Compound & Space group & Case & Functional & Remark & Change in the relaxed work of separation per Pd atom (its segregation energy from the crystal to the new surface, negative if it embrittles) [eV] & Relative change in the relaxed work of separation (from the pure crystal's) [%] \\
\hline
Fe (iron) & Im-3m & cleavage along a (110) plane doped with Pd at Fe sites, palladium sheet concentration 4.55/nm², equivalent to 1 in every 4 primitive planar cells, neutral supercell, split at an interlayer distance of 1.97 Å & PBEsol & this method missed its lab check & -1.08 & -13.4 \\
Co (cobalt) & P6_3/mmc & cleavage along a (0001) plane doped with Pd at Co sites, palladium sheet concentration 4.78/nm², equivalent to 1 in every 4 primitive planar cells, neutral supercell, split at an interlayer distance of 1.98 Å & PBEsol & this method missed its lab check & -0.67 & -10.1 \\